Compound; System; Method; Remark; ΔETS (vs. separated reactants) [eV]; Inhibitor-induced shift in transition-state energy (inhibited minus uninhibited surface, each at its best site) [eV]
OH-terminated amorphous HfO2 (6.7 OH nm⁻²); "reaction O-H* + HfCp(OMe)3 → O-Hf(C5H5)(OMe)2* + MeOH (HfCp(OMe)3 = (cyclopentadienyl)trimethoxohafnium) at a full inhibitor layer of aniline (bound by aniline + OH* → C6H6N* + H2O; 4.2 per nm²), less one molecule per cell,, 1.19 nm² cell"; r2SCAN+rVV10; "not checked against measurements; one patch of a glass that a learned potential made; the top may be a constrained point on the way into the layer"; -0.38; 1.61